Simulation summary

With PET-OMAD-S (machine-learned potential), we obtain for ordered CuZn₀.₅Cd₀.₅GaS₃ [P1] (+1.2% biaxial strain in the (001) plane) a V/N of 20 Å³/atom.
With WC, we obtain for MgCd₃Zn₂Te₆ [P3m1] a V/N of 32 Å³/atom.
With DFT (r2SCAN), we obtain for Cd4HgSe2Te3 [R3m] (+2.4% uniaxial strain along [11-20]) a V/N of 33 Å³/atom.
With r²SCANh, we obtain for Mg₄Sn₃S₇ [Imm2] (at 0.5 GPa) a V/N of 21 Å³/atom.
With MACE-MPA-0 (machine-learned potential), we obtain for aluminium titanate [Pnnm] (at 10 GPa) a V/N of 11 Å³/atom.
Calculations on Ag3Cu3Ga2 [Pmmm] with DFT (r2SCAN) yield a V/N of 15 Å³/atom.
With PBE+U, we obtain for CuNiV₂O₇ [C2] a V/N of 14 Å³/atom.
Calculations on Ni₅GaP [P4/mmm] (+1% biaxial strain in the (100) plane) with hybrid DFT (HSE06) yield a V/N of 11 Å³/atom.
Calculations on Ti₂VPtN [P4/mmm] (-0.5% biaxial strain in the (110) plane) with DFT-PBEsol yield a V/N of 13 Å³/atom.
With hybrid DFT (HSE06), we obtain for Y₂SnC [P6₃/mmc] (-1.2% uniaxial strain along [11-20]) a V/N of 22 Å³/atom.
Calculations on Pb2Ge2SSe3 [I4/mmm] (at 4 GPa) with DFT (LDA) yield a V/N of 23 Å³/atom.
Calculations on SrGe2Sb2 [R-3m] with rev-vdW-DF2 yield a V/N of 29 Å³/atom.
With DFT (r2SCAN), we obtain for Sc₄Pt₂PdNi [R3̄m] (at 12 GPa) a V/N of 16 Å³/atom.
Calculations on Ba₃SrAu₂O [C2/m] (-0.5% uniaxial strain along [010]) with MACE-MPA-0 (machine-learned potential) yield a V/N of 33 Å³/atom.
With DFT (r2SCAN), we obtain for Sr2PdLiAs2 [P-6m2] (+0.5% uniaxial strain along [010]) a V/N of 24 Å³/atom.
Calculations on Pb₃HgS₄ [P4/mmm] with DFT-PBEsol yield a V/N of 24 Å³/atom.